Computed values

formula	symmetry	theory	net magnetic moment μ [μB per atom]
Co3Cu3Sn2	Pmm2	DFT (PBE)	0.26